Crystal & Space group & Functional & Real part of the dielectric function at 633 nm & Imaginary relative permittivity (2nk) at 633 nm \\
\hline
AgBi$_{2}$GeTe$_{4}$ & P2/m & r²SCAN+rVV10 & -14 & 46 \\